According to transition-state theory on r2SCAN+rVV10, the reaction [C5H14NSi]* + GaMe3 → Me* + [C5H14NSi]GaMe2* (GaMe3 = trimethylgallium) at a full inhibitor layer of (dimethylamino)trimethylsilane (bound by SiMe3(NMe2) → SiC5H14N* + ½ H2; 2.0 per nm²) on pristine Mo(110) (A = 1.54 nm², P = 10 Pa) (remark: not checked against measurements; from a constrained structure, not a true saddle; with estimated vibrations) has a log10(A / s⁻¹) for the reaction from the adsorbed state at 250 °C of 10.9 and a log10 of the rate constant from the adsorbed state in s⁻¹ at 250 °C of 4.0.
According to transition-state theory on r2SCAN+rVV10, the reaction N-H* + SiH3(NiPr2) → N-SiH2(NiPr2)* + H2 (SiH3(NiPr2) = (diisopropylamino)silane) on a-Si3N4 surface bearing 4.3 NH2 groups and 4.3 NH groups per nm² (A = 1.16 nm², P = 10 Pa) (remark: this method missed its lab check on sticking probabilities; a lower path may exist; its edge-sharing tetrahedra may be unusually reactive; one patch of a glass that a learned potential made; the slab has a lower form; with estimated vibrations) has a log10(A / s⁻¹) for the reaction from the adsorbed state at 250 °C of 10.6 and a log10 of the rate constant from the adsorbed state in s⁻¹ at 250 °C of -1.0.
At the transition-state theory on r2SCAN+rVV10 level, the reaction O-H* + MoCp2H2 → O-MoH2(C5H5)* + CpH (MoCp2H2 = bis(cyclopentadienyl)dihydridomolybdenum) on amorphous SiO2 with 4.1×10¹⁴ OH/cm² (A = 1.45 nm², P = 10 Pa) (remark: this method missed its lab check on sticking probabilities; one patch of a glass that a learned potential made; the adsorbed and transition states count from slightly different forms of the surface; the reference surface relaxed to a lower form; the slab has a lower form; with estimated vibrations) shows a log10(A / s⁻¹) for the reaction from the adsorbed state at 250 °C of 13.0 and a log10 of the rate constant from the adsorbed state in s⁻¹ at 250 °C of 1.7.
At the transition-state theory on r2SCAN+rVV10 level, the reaction [C4H12NSi]* + Zr(NMe2)4 → NMe2* + [C4H12NSi]Zr(NMe2)3* (Zr(NMe2)4 = tetrakis(dimethylamido)zirconium) at a full inhibitor layer of bis(dimethylamino)dimethylsilane (bound by SiMe2(NMe2)2 → SiC4H12N* + C2H6N*; 1.3 per nm²) on pristine W(110) (A = 1.48 nm², P = 10 Pa) (remark: not checked against measurements; from a constrained structure, not a true saddle; with estimated vibrations) shows a log10(A / s⁻¹) for the reaction from the adsorbed state at 250 °C of 8.0 and a log10 of the rate constant from the adsorbed state in s⁻¹ at 250 °C of -18.7.
According to transition-state theory on r2SCAN+rVV10, the reaction [C6H13S]* + HfCp(NMe2)3 → NMe2* + [C6H13S]Hf(C5H5)(NMe2)2 (HfCp(NMe2)3 = (cyclopentadienyl)tris(dimethylamido)hafnium) at a full inhibitor layer of hexanethiol (bound by HexSH → C6H13S* + ½ H2; 5.7 per nm²), less one molecule per cell, on pristine Ru(0001) (A = 1.57 nm², P = 10 Pa) (remark: not checked against measurements; from a constrained structure, not a true saddle; with estimated vibrations) has a log10(A / s⁻¹) for the reaction from the adsorbed state at 250 °C of 8.4 and a log10 of the rate constant from the adsorbed state in s⁻¹ at 250 °C of -46.0.
According to transition-state theory on r2SCAN+rVV10, the reaction Mo(CO)6 → Mo(CO)5* + CO at a full inhibitor layer of methanesulfonic acid (bound by MeSO3H + OH* → CH3SO3* + H2O; 3.6 per nm²), less one molecule per cell, on amorphous Al2O3 with 7.2 OH per nm² (1.11 nm² cell, gas at 10 Pa) (remark: not checked against measurements; from a constrained structure, not a true saddle; one patch of a glass that a learned potential made; the slab has a lower form; with estimated vibrations) has a log10(A / s⁻¹) for the reaction from the adsorbed state at 250 °C of 12.9 and a log10 of the rate constant from the adsorbed state in s⁻¹ at 250 °C of -4.9.
At the transition-state theory on r2SCAN+rVV10 level, the reaction SiMe3(NEt2) → C7H18NSi* + H* (by C-H scission, with the H going to the surface's N; SiMe3(NEt2) = (diethylamino)trimethylsilane) on TiN(100) (clean surface) (A = 1.16 nm², P = 10 Pa) (remark: this method missed its lab check on sticking probabilities; with estimated vibrations) shows a log10(A / s⁻¹) for the reaction from the adsorbed state at 250 °C of 12.2 and a log10 of the rate constant from the adsorbed state in s⁻¹ at 250 °C of 2.2.
According to transition-state theory on r2SCAN+rVV10, the reaction Et2S → C2H5S* + C2H5* (Et2S = diethyl sulfide) on pristine Cu(111) (A = 0.88 nm², P = 10 Pa) (remark: this method missed its lab check on sticking probabilities; a structure isn't fully relaxed; with estimated vibrations) has a log10(A / s⁻¹) for the reaction from the adsorbed state at 250 °C of 13.4 and a log10 of the rate constant from the adsorbed state in s⁻¹ at 250 °C of 0.2.
According to transition-state theory on r2SCAN+rVV10, the reaction O-[C6H15Si]* + HfCp(NMe2)3 → O-Hf(C5H5)(NMe2)2* + [C6H15Si]NMe2 (HfCp(NMe2)3 = (cyclopentadienyl)tris(dimethylamido)hafnium) at a full inhibitor layer of butyl(dimethylamino)dimethylsilane (bound by SiMe2(nBu)(NMe2) + H* → SiC6H15* + C2H7N; 2.5 per nm²), less one molecule per cell, on amorphous HfO2 with 6.7 OH per nm² (1.19 nm² cell, gas at 10 Pa) (remark: not checked against measurements; from a constrained structure, not a true saddle; one patch of a glass that a learned potential made; with estimated vibrations) has a log10(A / s⁻¹) for the reaction from the adsorbed state at 250 °C of 9.4 and a log10 of the rate constant from the adsorbed state in s⁻¹ at 250 °C of -25.5.